[HSE12s] monoclinic Zn2SrCs2Se4(110) [C2/m], 12.2 Å slab: valence band maximum below the vacuum level = 5.5 eV
[vdW-DF-cx] monoclinic TlCaI3 [P21/m], 2D form, 3-layer stack: valence band maximum below the vacuum level = 5.8 eV
[DFT (PBEsol)] cubic TlCl (thallium(I) chloride) [Fm-3m], (001) face, 15.8 Å slab: valence band maximum below the vacuum level = 5.3 eV
[rMS-RPBEl] tetragonal Hg2SiS4(101) [I-42m], 15.1 Å slab: valence band maximum below the vacuum level = 6.2 eV
[HSE06 hybrid DFT] orthorhombic Cd2KF5(100) [Immm], 3.5 Å slab: valence band maximum below the vacuum level = 8.2 eV
[r2SCAN meta-GGA] orthorhombic UPO4Cl(001) [Cmcm], 3.5 Å slab: valence band maximum below the vacuum level = 5.9 eV
[HSE06 hybrid DFT] Mo4TeSe2S5, sheet (remark: doubtful): valence band maximum below the vacuum level = 5.8 eV
[N12] silicon-I(311), film thickness: 13.1 Å, termination: H: valence band maximum below the vacuum level = 4.6 eV
[HSE06 hybrid DFT] monoclinic Sn2Pb3S2Te3(010) [Cm], 8.7 Å slab: valence band maximum below the vacuum level = 4.8 eV
[DFT-LDA] trigonal Ga3As2Sb(10-10) [P31m], 12.3 Å slab: valence band maximum below the vacuum level = 5.0 eV
[HSEsol] rhombohedral SnPS3 [R-3], 2D form, 3-layer stack: valence band maximum below the vacuum level = 6.1 eV
[DFT (PBEsol)] triclinic RbSbF3Br(010) [P-1], 13.6 Å slab: valence band maximum below the vacuum level = 6.0 eV
[DFT (PBEsol)] Zn2CdSe3, neutral Zn-on-Cd antisite (Zn_Cd) in a sheet, supercell size: 36 atoms: valence band maximum below the vacuum level = 5.9 eV
[DFT (PBEsol)] ZnAlAsSe [R3m], (11-20) surface, 8.0 Å film: valence band maximum below the vacuum level = 5.6 eV
[HSEsol] triclinic ReSeTe [P-1], 2D form, 2-layer stack: valence band maximum below the vacuum level = 5.3 eV
[HISS] trigonal SnB2O3F2 [P31m], 2D form, 1L (remark: doubtful): valence band maximum below the vacuum level = 12.0 eV
[vdW-DF-C09] monoclinic IrPTe(001) [P21/c], 12.1 Å slab: valence band maximum below the vacuum level = 4.7 eV
[vdW-DF2] monoclinic SnZrSe4 [P2/c], 2D form, 2-layer stack: valence band maximum below the vacuum level = 6.5 eV
[DFT (PBEsol)] Mg3SnSe4 [I-42m], (100) surface, 6.1 Å film: valence band maximum below the vacuum level = 5.2 eV
[r2SCAN meta-GGA] Ca3N2 [P-3m1], (11-20) surface, 7.7 Å film: valence band maximum below the vacuum level = 2.9 eV
[HISS] Pb3SnSe4 [P4/mmm], (110) surface, 9.1 Å film: valence band maximum below the vacuum level = 4.6 eV
[DFT (PBEsol)] RbLiPdF6 [P312], (11-20) surface, 10.5 Å film: valence band maximum below the vacuum level = 7.4 eV
[HSE06+D3] monoclinic TeAsI [P21/m], 2D form, 3-layer stack: valence band maximum below the vacuum level = 5.8 eV
[vdW-DF-cx] orthorhombic AlCrSe3 [Cmc21], 2D form, 2-layer stack: valence band maximum below the vacuum level = 5.8 eV
[r2SCAN meta-GGA] FrAgS [Cmcm], (100) surface, 10.7 Å film: valence band maximum below the vacuum level = 4.2 eV
[DFT (PBEsol)] tetragonal LaVO4 (lanthanum vanadate) [I41/a], (001) face, 14.8 Å slab: valence band maximum below the vacuum level = 6.8 eV
[HSE06 hybrid DFT] hexagonal BiCuCa(10-10) [P63mc], 11.9 Å slab: valence band maximum below the vacuum level = 4.1 eV
[HISS+SOC] orthorhombic cesium permanganate(001), 4.0 Å slab: valence band maximum below the vacuum level = 8.9 eV
[r2SCAN+D4+SOC] rhombohedral InTe (indium monotelluride) [R-3m], 2D form, 3-layer stack: valence band maximum below the vacuum level = 5.0 eV
[HSE06+D3] Hf3ZrS2Se6 [Pm], sheet, 2 layers: valence band maximum below the vacuum level = 6.2 eV
[r2SCAN+rVV10] orthorhombic VCoO4(100) [Cmcm], 8.1 Å slab: valence band maximum below the vacuum level = 6.1 eV
[MS-B86bl] FeIn2Se4 [I-42m], (101) surface, 15.4 Å film: valence band maximum below the vacuum level = 5.2 eV